Ta7Si2N10 [P63/mmc] was studied in r2SCAN (remark: the magnetic order is undecided), where its net magnetic moment equals 0.03 μB per atom.

Within r2SCAN, cubic Ba3WO6 [Fm-3m] is found to have a net magnetic moment of 0.00 μB per atom.